Calculated properties

neutral As atom interacting with a neutral Ba atom in vacuum, lowest electronic state found, relative to the separate atoms by scalar-relativistic LDA (remark: not checked against measurements) -> interaction energy (2.2 Å apart) -1.211 eV, interaction energy (2.4 Å apart) -2.297 eV
single gas-phase pair of neutral Mg atoms, lowest electronic state found, relative to the separate atoms by scalar-relativistic ωB97M-V (remark: not checked against measurements) -> interaction energy (2.4 Å apart) 1.236 eV, interaction energy (2.6 Å apart) 0.707 eV, interaction energy (2.8 Å apart) 0.387 eV, interaction energy (3 Å apart) 0.195 eV, interaction energy (3.25 Å apart) 0.062 eV
neutral Rh atom interacting with a neutral La atom in vacuum, lowest electronic state found, relative to the separate atoms by scalar-relativistic r2SCAN (remark: not checked against measurements; r2SCAN's free La atom has a configuration that isn't the lowest in CCSD(T)) -> interaction energy (1.8 Å apart) -2.959 eV, interaction energy (2 Å apart) -5.717 eV
an isolated pair of neutral Sc atoms, lowest electronic state found, relative to the separate atoms by scalar-relativistic r2SCAN (remark: not checked against measurements) -> interaction energy (1.1 Å apart) 50.58 eV, interaction energy (1.2 Å apart) 33.04 eV, interaction energy (1.3 Å apart) 21.28 eV, interaction energy (1.4 Å apart) 13.36 eV, interaction energy (1.5 Å apart) 8.117 eV, interaction energy (1.6 Å apart) 4.642 eV
neutral Al atom interacting with a neutral Mo atom in vacuum, lowest electronic state found, relative to the separate atoms by scalar-relativistic r2SCAN (remark: not checked against measurements) -> interaction energy (1.8 Å apart) 2.621 eV, interaction energy (2 Å apart) 0.427 eV, interaction energy (2.2 Å apart) -0.720 eV, interaction energy (2.4 Å apart) -1.108 eV
neutral Na atom interacting with a neutral Te atom in vacuum, lowest electronic state found, relative to the separate atoms by scalar-relativistic MP2 (remark: not checked against measurements; the basis may hold a barely bound electron too tightly) -> interaction energy (0.2 Å apart) 10211.4 eV, interaction energy (0.4 Å apart) 2076.1 eV
neutral I atom interacting with a neutral Tl atom in vacuum, lowest electronic state found, relative to the separate atoms by scalar-relativistic ωB97M-V (remark: not checked against measurements; lacks spin-orbit coupling, which matters here) -> interaction energy (2 Å apart) 3.607 eV, interaction energy (2.2 Å apart) -0.498 eV, interaction energy (2.4 Å apart) -2.429 eV
neutral Si atom interacting with a neutral Cl atom in vacuum, lowest electronic state found, relative to the separate atoms by scalar-relativistic ωB97M-V (remark: not checked against measurements) -> interaction energy (0.9 Å apart) 101.7 eV, interaction energy (1 Å apart) 68.56 eV, interaction energy (1.1 Å apart) 44.28 eV, interaction energy (1.2 Å apart) 27.00 eV, interaction energy (1.3 Å apart) 15.25 eV, interaction energy (1.4 Å apart) 7.512 eV
an isolated pair of neutral P and Lu atoms, lowest electronic state found, relative to the separate atoms by scalar-relativistic CCSD(T) (remark: not checked against measurements) -> interaction energy (1.8 Å apart) 1.436 eV, interaction energy (2 Å apart) -1.614 eV, interaction energy (2.2 Å apart) -2.707 eV
an isolated pair of neutral Zn and Y atoms, lowest electronic state found, relative to the separate atoms by scalar-relativistic Hartree-Fock (remark: not checked against measurements) -> interaction energy (0.6 Å apart) 1045.2 eV, interaction energy (0.7 Å apart) 571.0 eV, interaction energy (0.8 Å apart) 330.5 eV, interaction energy (0.9 Å apart) 202.9 eV, interaction energy (1 Å apart) 130.3 eV, interaction energy (1.1 Å apart) 86.23 eV
neutral F atom interacting with a neutral Au atom in vacuum, lowest electronic state found, relative to the separate atoms by scalar-relativistic Hartree-Fock (remark: not checked against measurements) -> interaction energy (1.2 Å apart) 26.62 eV, interaction energy (1.3 Å apart) 15.02 eV, interaction energy (1.4 Å apart) 7.967 eV, interaction energy (1.5 Å apart) 3.767 eV, interaction energy (1.6 Å apart) 1.320 eV, interaction energy (1.8 Å apart) -0.766 eV
neutral Ti atom interacting with a neutral I atom in vacuum, lowest electronic state found, relative to the separate atoms by scalar-relativistic PBE0 (remark: not checked against measurements) -> interaction energy (2 Å apart) 0.281 eV, interaction energy (2.2 Å apart) -2.195 eV, interaction energy (2.4 Å apart) -3.225 eV
neutral Cr atom interacting with a neutral Br atom in vacuum, lowest electronic state found, relative to the separate atoms by scalar-relativistic ωB97M-V (remark: not checked against measurements) -> interaction energy (0.6 Å apart) 785.9 eV, interaction energy (0.7 Å apart) 477.1 eV, interaction energy (0.8 Å apart) 295.2 eV, interaction energy (0.9 Å apart) 183.2 eV, interaction energy (1 Å apart) 115.8 eV, interaction energy (1.1 Å apart) 74.22 eV
neutral Al atom interacting with a neutral La atom in vacuum, lowest electronic state found, relative to the separate atoms by scalar-relativistic ωB97M-V (remark: not checked against measurements) -> interaction energy (1.2 Å apart) 68.85 eV, interaction energy (1.3 Å apart) 47.30 eV, interaction energy (1.4 Å apart) 31.91 eV, interaction energy (1.5 Å apart) 21.23 eV, interaction energy (1.6 Å apart) 13.91 eV, interaction energy (1.8 Å apart) 5.562 eV
an isolated pair of neutral Cr and Hf atoms, lowest electronic state found, relative to the separate atoms by scalar-relativistic CCSD(T) (remark: not checked against measurements) -> interaction energy (0.4 Å apart) 4313.7 eV, interaction energy (0.45 Å apart) 2989.0 eV, interaction energy (0.5 Å apart) 2126.5 eV, interaction energy (0.6 Å apart) 1144.9 eV, interaction energy (0.7 Å apart) 637.1 eV, interaction energy (0.8 Å apart) 356.6 eV
neutral Si atom interacting with a neutral Pb atom in vacuum, lowest electronic state found, relative to the separate atoms by scalar-relativistic r2SCAN (remark: not checked against measurements) -> interaction energy (0.6 Å apart) 956.5 eV, interaction energy (0.7 Å apart) 578.3 eV, interaction energy (0.8 Å apart) 355.5 eV, interaction energy (0.9 Å apart) 219.8 eV
neutral Na atom interacting with a neutral Cu atom in vacuum, lowest electronic state found, relative to the separate atoms by scalar-relativistic PBE0 (remark: not checked against measurements) -> interaction energy (1 Å apart) 49.28 eV, interaction energy (1.1 Å apart) 30.07 eV, interaction energy (1.2 Å apart) 18.61 eV, interaction energy (1.3 Å apart) 11.67 eV, interaction energy (1.4 Å apart) 7.337 eV, interaction energy (1.5 Å apart) 4.543 eV
an isolated pair of neutral Ba and Tl atoms, lowest electronic state found, relative to the separate atoms by scalar-relativistic LDA (remark: not checked against measurements) -> interaction energy (0.9 Å apart) 589.5 eV, interaction energy (1 Å apart) 372.8 eV, interaction energy (1.1 Å apart) 240.0 eV
neutral Ca atom interacting with a neutral Fe atom in vacuum, lowest electronic state found, relative to the separate atoms by scalar-relativistic PBE0 (remark: not checked against measurements) -> interaction energy (0.5 Å apart) 990.5 eV, interaction energy (0.6 Å apart) 530.0 eV, interaction energy (0.7 Å apart) 285.9 eV, interaction energy (0.8 Å apart) 162.6 eV, interaction energy (0.9 Å apart) 96.90 eV, interaction energy (1 Å apart) 59.60 eV
neutral V atom interacting with a neutral Fe atom in vacuum, lowest electronic state found, relative to the separate atoms by scalar-relativistic MP2 (remark: not checked against measurements) -> interaction energy (0.25 Å apart) 6739.6 eV, interaction energy (0.3 Å apart) 4308.7 eV, interaction energy (0.35 Å apart) 2897.1 eV, interaction energy (0.4 Å apart) 2043.3 eV, interaction energy (0.45 Å apart) 1488.7 eV, interaction energy (0.5 Å apart) 1060.6 eV
neutral Ca atom interacting with a neutral Ge atom in vacuum, lowest electronic state found, relative to the separate atoms by scalar-relativistic MP2 (remark: not checked against measurements) -> interaction energy (1.1 Å apart) 70.25 eV, interaction energy (1.2 Å apart) 46.42 eV, interaction energy (1.3 Å apart) 30.90 eV, interaction energy (1.4 Å apart) 20.81 eV, interaction energy (1.5 Å apart) 14.20 eV, interaction energy (1.6 Å apart) 9.812 eV
neutral Cu atom interacting with a neutral Sr atom in vacuum, lowest electronic state found, relative to the separate atoms by scalar-relativistic LDA (remark: not checked against measurements) -> interaction energy (2 Å apart) -0.199 eV, interaction energy (2.2 Å apart) -1.265 eV, interaction energy (2.4 Å apart) -1.764 eV
neutral C atom interacting with a neutral Mg atom in vacuum, lowest electronic state found, relative to the separate atoms by scalar-relativistic PBE0 (remark: not checked against measurements) -> interaction energy (0.7 Å apart) 76.50 eV, interaction energy (0.8 Å apart) 49.65 eV, interaction energy (0.9 Å apart) 33.78 eV, interaction energy (1 Å apart) 23.73 eV, interaction energy (1.1 Å apart) 16.74 eV, interaction energy (1.2 Å apart) 11.42 eV
neutral V atom interacting with a neutral Rh atom in vacuum, lowest electronic state found, relative to the separate atoms by scalar-relativistic MP2 (remark: not checked against measurements) -> interaction energy (0.8 Å apart) 297.9 eV, interaction energy (0.9 Å apart) 171.7 eV, interaction energy (1 Å apart) 100.5 eV, interaction energy (1.1 Å apart) 58.02 eV, interaction energy (1.2 Å apart) 31.39 eV, interaction energy (1.3 Å apart) 14.88 eV